First-principles data

Task: estimate the rev-vdW-DF2 result for trigonal VMo2TaSe8 in P3m1 (+0.75% axial strain in the [11-20] direction).
Answer: density of electronic states g(E) within roughly 0.4 eV on either side of the Fermi level 0.326 states/eV per atom, spin polarization ratio near the Fermi energy -10.12 %, highest spin magnetic moment among all atomic sites 0.864 μB, strain-induced change in total energy 0.495 meV/atom and σ (uniaxial, tension positive) 1.058 GPa

Task: estimate the HSE06 result for FeCo4Ni8 in C2/m.
Answer: density of electronic states g(E) within roughly 0.4 eV on either side of the Fermi level 0.339 states/eV per atom, spin polarization ratio near the Fermi energy -39.57 % and highest spin magnetic moment among all atomic sites 3.309 μB